Simulation summary

r2SCAN predicts that Cl substituting for Ti at the coincidence interface of C54 TiSi2(001) with Ru(0001) (most stable site, one solute atom per 0.79 nm², matched at 1:3 surface cells, rotated by 29.9°, Ru strained by 2% and 1.4%, with a the shortest axis and c the longest) (remark: an idealized interface, with no sites tried inside the Ru) has a shortest Cl-Ru distance from the solute of 2.27 Å, a shortest Cl-Si distance from the solute of 2.90 Å, a net atomic charge of the Cl solute (Bader) of -0.53 e and a volume of the Voronoi polyhedron around the Cl solute of 14.9 Å3. r2SCAN gives Cl at the (10-13)[1-210] symmetric tilt grain boundary in hcp Ru (most stable site, one solute atom per 0.67 nm²) a shortest Cl-Ru distance from the solute of 2.35 Å, a net atomic charge of the Cl solute (Bader) of -0.53 e and a volume of the Voronoi polyhedron around the Cl solute of 14.8 Å3. r2SCAN gives Cl substituting for Al at the Σ3 (112)[1-10] symmetric tilt grain boundary in RuAl with the CsCl structure (site of lowest segregation energy, one solute atom per 0.87 nm²) (remark: the host has moments that may be an artifact) a shortest Cl-Ru distance from the solute of 2.32 Å, a shortest Cl-Al distance from the solute of 2.81 Å, a net atomic charge of the Cl solute (Bader) of -0.57 e and a volume of the Voronoi polyhedron around the Cl solute of 13.5 Å3. r2SCAN gives Al-site Cl at the commensurate RuAl(110)/TiN(111) heterointerface, Ti-terminated on the TiN side (energetically preferred site, 1.64 nm² of interface per solute atom, 13:21 surface cells matched at 11.3°, mismatch strain of 1.7% and -1.2% taken up by TiN) (remark: an idealized interface, with no sites tried inside the TiN) a shortest Cl-Ru distance from the solute of 2.31 Å, a shortest Cl-Ti distance from the solute of 2.38 Å, a shortest Cl-Al distance from the solute of 2.89 Å, a net atomic charge of the Cl solute (Bader) of -0.69 e, a Hirshfeld-projected local moment on the Cl impurity atom of 0.00 μ_B and a volume of the Voronoi polyhedron around the Cl solute of 12.7 Å3. r2SCAN gives Cl substituting for Ru at the metastable form of the coincidence interface of RuAl(110) with O-terminated α-quartz SiO2(0001) (most stable site, one solute atom per 1.26 nm², matched at 10:6 surface cells, rotated by 0°, SiO2 strained by 1.1% and -1%) (remark: an idealized interface, with no sites tried inside the SiO2; the partner has distorted; the clean interface may be only metastable; a lower, rearranged form isn't counted; the host has moments that may be an artifact; the interface was relaxed in a higher electronic state) a shortest Cl-Ru distance from the solute of 2.38 Å, a shortest Cl-Al distance from the solute of 2.83 Å, a shortest Cl-O distance from the solute of 2.90 Å, a shortest Cl-Si distance from the solute of 3.23 Å, a net atomic charge of the Cl solute (Bader) of -0.54 e and a volume of the Voronoi polyhedron around the Cl solute of 19.8 Å3.